Calculated properties

When tetragonal Al8 Ni1 Pt3 Ru4 in I4/mmm is calculated with GGA-PBEsol, the average DOS within approximately ±0.4 eV of the Fermi level is 0.217 states/eV per atom and the excess enthalpy over a mechanical mixture of P4/mmm RuPtAl₂ and P4/mmm RuNiAl₂ is -0.699 meV per atom.